Calculated properties

When one impact of a neutral 50 eV Ar atom on bare W(110) (incident at 75° from the normal, on a line that passes 1.83 Å from W at the top and 1.43 Å from W at the top, slab at 0 K) is calculated with r2SCAN molecular dynamics (remark: one trajectory, not a mean), the max. Ar depth relative to the highest host atom (positive below, negative above) is -1.79 Å, the shortest distance reached between the projectile and any tungsten atom is 2.03 Å and the highest recoil energy among the slab's tungsten atoms is 0.29 eV. When one impact of a neutral 15 eV Ar atom on GaN(0001), with three Cl for every four top Ga atoms (incident along the normal, aimed at a point 0.1 Å from the middle of the widest gap between the top atoms, on a line that passes 0.89 Å from Ga 0.1 Å below the top and 0.96 Å from N 0.7 Å below the top, slab at 0 K) is calculated with r2SCAN molecular dynamics (remark: one trajectory, not a mean), the max. Ar depth relative to the highest host atom (positive below, negative above) is -1.00 Å, the shortest distance reached between the projectile and any chlorine atom is 2.34 Å, the shortest distance reached between the projectile and any gallium atom is 1.81 Å, the shortest distance reached between the projectile and any nitrogen atom is 2.19 Å, the highest recoil energy among the slab's nitrogen atoms is 0.40 eV and the highest recoil energy among the slab's gallium atoms is 2.48 eV. We ran r2SCAN molecular dynamics on one impact of a neutral 25 eV Ar atom on chlorinated monoclinic HfO2(-111), with 2.3 terminal Cl and 6.9 bridging Cl per nm² (incident along the normal, aimed at a point 0.1 Å from the middle of the widest gap between the top atoms, on a line that passes 0.14 Å from O 0.6 Å below the top and 1.89 Å from Hf 0.1 Å below the top, slab at 0 K) (remark: one trajectory, not a mean) and found that its max. Ar depth relative to the highest host atom (positive below, negative above) is -0.28 Å, its shortest distance reached between the projectile and any chlorine atom is 2.29 Å, its shortest distance reached between the projectile and any hafnium atom is 2.00 Å and its shortest distance reached between the projectile and any oxygen atom is 1.74 Å. When one impact of a neutral 25 eV Ar atom on slab of Si₀.₅Ge₀.₅(100)-(2×1) with one H at each end of every surface dimer (normal incidence, aim point 0.1 Å from the highest-lying Si, line–atom distances 0.50 Å (H, 1.4 Å above top) and 0.10 Å (Si, at top), 0 K slab) is calculated with r2SCAN molecular dynamics (remark: one trajectory, not a mean), the max. Ar depth relative to the highest host atom (positive below, negative above) is -0.69 Å, the shortest distance reached between the projectile and any germanium atom is 2.65 Å, the shortest distance reached between the projectile and any hydrogen atom is 1.70 Å, the shortest distance reached between the projectile and any silicon atom is 1.59 Å, the highest recoil energy among the slab's silicon atoms is 14.56 eV and the highest recoil energy among the slab's germanium atoms is 4.66 eV. We ran r2SCAN molecular dynamics on one impact of a neutral 25 eV Ar atom on two-dimensional WS₂ monolayer (incident along the normal, aimed at a point 0.1 Å from the highest W atom, on a line that passes 1.77 Å from S at the top and 1.80 Å from S at the top, slab at 0 K) (remark: one trajectory, not a mean) and found that its max. Ar depth relative to the highest host atom (positive below, negative above) is -0.22 Å, its shortest distance reached between the projectile and any sulfur atom is 2.04 Å, its shortest distance reached between the projectile and any tungsten atom is 1.85 Å, its highest recoil energy among the slab's sulfur atoms is 4.03 eV and its highest recoil energy among the slab's tungsten atoms is 2.24 eV. We ran r2SCAN molecular dynamics on one impact of a neutral 75 eV Ar atom on pristine molybdenum (110) surface (θi = 0° from the normal, aim point 0.1 Å off the topmost Mo, impact parameter b = 0.10 Å (top Mo) and 1.47 Å (Mo, 2.1 Å deep), T_slab = 0 K) (remark: one trajectory, not a mean) and found that its max. Ar depth relative to the highest host atom (positive below, negative above) is -1.09 Å, its shortest distance reached between the projectile and any molybdenum atom is 1.23 Å and its highest recoil energy among the slab's molybdenum atoms is 54.37 eV. We ran r2SCAN molecular dynamics on one impact of a neutral 15 eV Ar atom on a-Al₂O₃ with F (reconstructed) (perpendicular incidence, path 1.32 Å from F lying 0.7 Å above the top and 1.45 Å from Al lying 0.5 Å below the top, slab temperature 0 K) (remark: one trajectory, not a mean; a learned potential made the glass) and found that its max. Ar depth relative to the highest host atom (positive below, negative above) is 0.00 Å, its shortest distance reached between the projectile and any aluminum atom is 2.29 Å, its shortest distance reached between the projectile and any fluorine atom is 1.90 Å, its shortest distance reached between the projectile and any oxygen atom is 2.00 Å, its highest recoil energy among the slab's aluminum atoms is 0.86 eV and its highest recoil energy among the slab's oxygen atoms is 2.20 eV.